DFT results

[HSE06+D3] KAg2As (I41/amd): total magnetic moment per atom = 0.0 μ_B/atom
[r2SCAN+U with independent particles and r2SCAN+U's gap, at long wavelengths] Ba2 Fe1 Nd1 O6 (Fm-3m): zero-frequency birefringence at the independent-particle level = 0.007, static refractive index in the independent-particle approximation = 2.74